{"compound": "the gas-phase silylation InCp + SiH4 → In(SiH3) + CpH", "method": "PBE0-D3(BJ)//ωB97X-D3(BJ)", "remark": "not checked against measurements", "ΔHr(T = 298 K) [kJ/mol]": 143.9}
{"compound": "β-Si₃N₄(0001) with OH and NH coverages of 6.0 and 6.0 nm⁻²", "system": "etch step (*N)SiF3 + HF(g) + H2O(g) → *NH + H2O(g) + SiF4(g) (HF breaking the last Si-N back bond, with H2O as the proton's relay; once the site has reacted with 2 HF), cell area 1.50 nm²", "method": "r2SCAN+rVV10", "remark": "the surface is metastable, as it has a lower form", "zero-point energy term ΔZPE in the reaction barrier from the adsorbed state [eV]": -0.13, "ΔZPE (separated reactants → TS) [eV]": 0.04, "zero-point energy correction to the co-adsorption energy of the two reactant molecules [eV]": 0.17, "ZPVE term in ΔEr (sep. reactants → sep. products) [eV]": 0.08}
{"compound": "boron-doped amorphous silica (4 B per 15 Si, Si₃₀B₈O₇₂ supercell)", "system": "reaction B-O + HF → B-F + H-O of one molecule with one B-O bond, encounter complex before reaction at one bond taken as typical, 1.36 Å long, attacked B 3-fold coordinated by O, leaving O attached to 1 B and 1 Si at 125° from the bond", "method": "r2SCAN+rVV10", "remark": "the glass is a bond-switching model", "B···O separation of the attacked centre and the leaving atom [Å]": 1.35, "distance between the attacked B and the F of the molecule [Å]": 5.56, "distance of the transferred hydrogen atom from the molecule's fluorine atom [Å]": 0.95, "O···H distance (leaving atom to transferred atom) [Å]": 5.03}
{"compound": "zero-bias MIM junction of FE Hf₀.₅Zr₀.₅O₂(001) (Pca2_1) with W(110) on both sides", "system": "8 cation planes thick, ordered alloy, bcc W strained to fit the film, abrupt single-domain model, polarization counted from cubic fluorite, with W in place of all the outermost cations and 1 O added for each outermost cation at its top interface, polarized away from the top interface", "method": "PBEsol with a finer k-mesh on r2SCAN+rVV10 geometries", "remark": "the same calculation in HSE06 missed its lab check; the film became distorted at an interface", "electron Schottky barrier height with polarization pointing away from the interface [eV]": 1.99, "EC − EF at the interface that the polarisation points towards [eV]": 1.74, "Φp (P pointing away from the interface) [eV]": 2.09, "p-type Schottky barrier with polarisation pointing towards the interface [eV]": 2.34}
{"compound": "3C-SiC (F-43m) with Te on 3.12% of the Si sites (1.5×10²¹ cm⁻³)", "system": "periodic array of neutral dopants, at the undoped r2SCAN lattice, site symmetry -43m, no spin-orbit coupling", "method": "HSE06 on r2SCAN geometries", "remark": "not checked against measurements; another form is close in energy, and other methods may prefer it", "Fermi energy measured from the bottom of the conduction band in the dopant-free host with as many added electrons and a uniform neutralizing background [eV]": 1.010}
{"compound": "gaseous Ta(NEtMe)⁺", "system": "quartet, rearranged, cation of: (ethylmethylamido)tantalum", "method": "ωB97X-D3(BJ)", "remark": "a ground state's spin is unsure", "zero-point energy correction [eV]": 3.015}
{"compound": "B20 CoSi", "system": "Co-site Re (Re_Co)", "method": "RPBE", "remark": "not checked against measurements", "V_rel [Å3]": 8.5, "solute local moment [μB]": 0.0, "change in total magnetic moment due to the defect [μB]": 0.0, "dE_f/dε for biaxial strain in the (001) plane, tension positive [meV/%]": -133, "∂E_form/∂ε for [100] uniaxial loading with free lateral relaxation, tensile strain positive [meV/%]": -48}
{"compound": "two-atom system of uncharged Ar and Sn in free space", "system": "b = 0 trajectory on the lowest electronic state found, as a function of relative translational energy", "method": "scalar-relativistic PBE0", "remark": "not checked against measurements", "closest-approach distance at 1000 eV [Å]": 0.592, "closest-approach distance at 3000 eV [Å]": 0.3991}
{"compound": "InGaZnO₄ in a low-density amorphous state at 5.53 g/cm³", "system": "O atom (bonded to 2 Ga and 1 Zn at 1.82 to 1.97 Å), no defects, quench #1", "method": "HSE06 on r2SCAN geometries", "remark": "such values missed their lab check; a learned potential made the glass", "NQCC C_Q for ¹⁷O [MHz]": 5.75}
{"compound": "V_O defect in the interface region of Al₂O₃ on Al₀.₂₅Ga₀.₇₅N(0001)", "system": "1.1 Å into the amorphous Al2O3 from interface 2, the N face, (000-1), of Al0.25Ga0.75N against Al2O3, total charge +1, reaction: H in the O vacancy → the vacancy + H on a nearby anion", "method": "HSE06 hybrid DFT", "remark": "one path at one site in one model; not checked against measurements", "forward barrier height [eV]": 2.16}
{"compound": "baddeleyite (O₂Zr)", "system": "vacancy–F defect pair (V_O–F_O), charge 0, spin 1/2, on the O site with 4 Zr at a mean 2.21 Å and the O site with 3 Zr at a mean 2.09 Å, about C1 symmetry, nucleus: Zr with 6 O at 2.04 to 2.31 Å, 3.33 Å from the atom with the most spin", "method": "DD-PBE0 on HSE06 geometries", "∫(ρ↑ − ρ↓) dV over the atom's Voronoi cell [electrons]": 0.056}
{"compound": "Pca2₁ ZrO₂ with La on 12.5% and Nb on 12.5% of the cation sites", "system": "zero external stress, random alloy modelled by one Zr₂₄La₄Nb₄O₆₄ SQS", "method": "DFT-LDA", "remark": "not checked against measurements; the polar phase is strongly distorted", "calculated band-gap energy (counting any defect levels) [eV]": 2.99}
{"compound": "the reaction AlF3* → AlF2* + F* on Mo(321)", "method": "optB88-vdW//rev-vdW-DF2", "remark": "this method puts whole depositions too far uphill", "ΔE_rxn (species adsorbed separately) [eV]": -0.12}
{"compound": "Ge", "system": "Sb–C defect pair (Sb_Ge–C_Ge), at the experimental lattice parameters, charge state +1", "method": "r2SCAN meta-GGA", "average net Bader charge of 3 germanium atoms at a distance of 2.7 Å from the defect centre [e]": 0.33, "average net Bader charge of 3 germanium atoms at a distance of 3.3 Å from the defect centre [e]": -0.01, "average net Bader charge of 5 germanium atoms at a distance of 4.0 Å from the defect centre [e]": -0.01, "average net Bader charge of 3 germanium atoms at a distance of 4.8 Å from the defect centre [e]": -0.01, "average net Bader charge of 2 germanium atoms at a distance of 5.2 Å from the defect centre [e]": 0.00}
{"compound": "gaseous N(CH3)3", "method": "PBE0-D3(BJ)", "shortest carbon-hydrogen distance [Å]": 1.090, "longest C-H bond length [Å]": 1.11, "C-N bond length [Å]": 1.44}
{"compound": "aqueous [Ta(O2)(OH)3(H2O)2]", "system": "pentagonal bipyramidal, singlet, ligand bound by 2 O; ligand, in any protonation state: peroxide", "method": "ωB97M-V/SMD//B3LYP-D4 with 12 explicit outer waters", "total IAO charge of the explicit outer hydration shell [e]": 0.10}
{"compound": "methylated a-SiO₂ slab modeling SiOCH, bearing 2.8 Si-CH₃ groups and 1.4 OH groups per nm²", "system": "tricarbonyl(1,3-cyclohexadiene)ruthenium adsorbed on a full inhibitor layer of acetic acid (bound by AcOH + OH* → C2H3O2* + H2O; 0.7 per nm²), 10 Pa gas pressure, 1.45 nm² cell", "method": "transition-state theory on r2SCAN+rVV10", "remark": "not checked against measurements; one patch of a glass that a learned potential made; the slab may have a lower form; with estimated vibrations", "log₁₀ of the equilibrium fractional surface coverage of the undissociated molecule at 250 °C, reactions excluded": -9.3}
{"compound": "rutile F₂Mg", "space_group": "#136", "system": "Mg-site Fe (Fe_Mg)", "method": "r2SCAN meta-GGA", "closest iron–fluorine distance, charge state -1 [Å]": 2.11, "Fe displacement from the ideal lattice site, charge state -1 [Å]": 0.00}
{"compound": "clean Mo(110) vs. a-Si₃N₄, σ(NH₂) = 4.3 nm⁻², σ(NH) = 4.3 nm⁻²", "system": "initial uptake of Mo(CO)6 after the inhibitor CF3COOH (100 Pa; a full layer wherever it stays), precursor supplied at 10 Pa", "method": "transition-state theory on optB88-vdW//r2SCAN+rVV10 (no better than guessing on published processes)", "remark": "r2SCAN+rVV10 missed its lab check on sticking probabilities; first steps on ideal surfaces, not a film's selectivity; one patch of a glass that a learned potential made; the limits are for a further step that takes 1 s or no time; the slab has a lower form; this approach missed its lab check on selectivity; uptake on Mo(110) is rough; uptake on Si3N4 may be too high", "lower limit of log10 of the uptake-rate ratio Mo(110)/Si₃N₄ at 150 °C": -5.9, "lower limit of log10 of the uptake-rate ratio Mo(110)/Si₃N₄ at 250 °C": -7.7, "lower limit of log10 of the uptake-rate ratio Mo(110)/Si₃N₄ at 350 °C": -8.9, "upper limit of the log10 uptake-rate ratio Mo(110)/Si₃N₄ at 150 °C": -1.1, "upper limit of the log10 uptake-rate ratio Mo(110)/Si₃N₄ at 250 °C": -1.6, "upper limit of the log10 uptake-rate ratio Mo(110)/Si₃N₄ at 350 °C": -1.9}
{"compound": "clean 2×1-reconstructed Si(001) surface", "system": "band of the antisymmetric Si-Cl stretch of Cl bonded to Si (one mode per cell) at the reacting site after the step SiH2Cl2(g) → SiHCl2* + H* (at the two atoms of one dimer (bare Si and bare C)), 2.4 nm² surface cell", "method": "GGA-PBEsol", "remark": "not checked against measurements; the product may have lower forms", "IR band intensity per simulation cell (electric field along the surface normal) [km/mol]": 0.0}
{"compound": "clean W(110)", "system": "reaction RuCpEt(CO)2 → Ru(C5H5)Et(CO)* + CO* (RuCpEt(CO)2 = dicarbonyl(cyclopentadienyl)(ethyl)ruthenium), 10 Pa gas pressure, 1.13 nm² cell", "method": "transition-state theory on rev-vdW-DF2//r2SCAN+rVV10", "remark": "this method missed its lab check on sticking probabilities; a higher saddle may lie on the way; an unconfirmed saddle; with estimated vibrations", "log10 of net reaction events per site per second at 150 °C, disregarding competing reactions": 4.2, "log10 of net reaction events per site per second at 250 °C, disregarding competing reactions": 4.1, "log10 of net reaction events per site per second at 350 °C, disregarding competing reactions": 4.0, "log10 of net reaction events per site per second at 450 °C, disregarding competing reactions": 3.6}
{"compound": "Si substituting for Al at the Σ3 (111)[1-10] symmetric tilt grain boundary in CsCl-type RhAl", "system": "one solute atom per 0.61 nm²", "method": "RPBE", "remark": "not checked against measurements", "ΔE_seg for the lowest-energy segregation site, bulk RhAl substitutional reference (negative = attractive) [eV]": -0.60}
{"compound": "gas-phase dissociative ionization e⁻ + BMe2(OH) → BMe2 + OH⁺ + 2 e⁻", "method": "B2GP-PLYP-D3(BJ)//ωB97X-D3(BJ)", "remark": "not checked against measurements", "Eth (thermochemical, 0 K) [eV]": 19.26}
{"compound": "theta-Al₂Cu", "space_group": "#140", "system": "Al-site Rh (Rh_Al)", "method": "r2SCAN meta-GGA", "remark": "not checked against measurements", "V_rel [Å3]": -4.9, "dE_f/dε for biaxial strain in the (001) plane, tension positive [meV/%]": -44, "∂E_form/∂ε for [100] uniaxial loading with free lateral relaxation, tensile strain positive [meV/%]": -14}